H loss from adsorbed HN(CH3)2 to give N(CH3)2* and H* on β-Mo2N(001) with Mo/N termination by rev-vdW-DF2 (remark: this method missed its lab check) -> reaction barrier measured from the adsorbed reactant 1.02 eV, transition-state energy referenced to the vapor-phase reactant -0.49 eV
decomposition of surface-bound CH2C(CH)C(CH2)O to surface-bound CH2C(C)C(CH2)O and hydrogen adatom on Ru(10-11) by rev-vdW-DF2 (remark: this method missed its lab check) -> reaction barrier measured from the adsorbed reactant 0.52 eV
decomposition of adsorbed MoO2Cl2 to adsorbed MoOCl2 and adsorbed O on silicon-terminated tetragonal MoSi2(112) with 16.9 extra silicon atoms preadsorbed per square nanometer, simulation cell of 1.24 nm² in the surface plane by optB88-vdW//rev-vdW-DF2 (remark: the same calculation in rev-vdW-DF2 missed its lab check on clean surfaces' barriers; the surface itself rearranges; the layer rearranges into a lower form than its reference; the layer has a lower arrangement that the search missed; the saddle has no imaginary mode on a rigid slab; counts from the reactant's rearranged layer; the top may be too high, as its layer is in a higher form than the reactant's; the saddle is mainly another motion than the bond's breaking; further bonds break past the saddle) -> reaction barrier measured from the adsorbed reactant 0.26 eV
the reaction cyclo[C(CHCH3)CHCHCHCHCH]* → cyclo[C(CHCH2)CHCHCHCHCH]* + H* on Mo(110) by RPBE//rev-vdW-DF2 -> reaction barrier measured from the adsorbed reactant 0.41 eV
the reaction Ni(CH2CHCH2)(Cp)* → Ni(CH2CHCH2)* + (Cp)* on Ni-terminated δ-Ni2Si(100) (axes b < a < c) by r2SCAN+rVV10//rev-vdW-DF2 (remark: the same calculation in rev-vdW-DF2 missed its lab check; the saddle has no imaginary mode on a rigid slab) -> reaction barrier measured from the adsorbed reactant 0.26 eV, transition-state energy referenced to the vapor-phase reactant -3.30 eV
CNC(CH3)(O)NC* fragmentation step giving CH3C(O)NC* + CN* on an Rh(111) slab by optB88-vdW//rev-vdW-DF2 (remark: the same calculation in rev-vdW-DF2 missed its lab check) -> reaction barrier measured from the adsorbed reactant 0.03 eV
surface reaction cyclo[C(O)CH2CH2CHCHCH2CH2CH](ads) → cyclo[C(O)CH2CHCHCHCH2CH2CH](ads) + H(ads) on Cu(111) by rev-vdW-DF2 (remark: this method missed its lab check) -> reaction barrier measured from the adsorbed reactant 1.00 eV
HN(CH3)2* → N(CH3)2* + H* on the Al-terminated θ-CuAl2(001) surface by RPBE//rev-vdW-DF2 -> reaction barrier measured from the adsorbed reactant 1.00 eV, transition-state energy referenced to the vapor-phase reactant 0.44 eV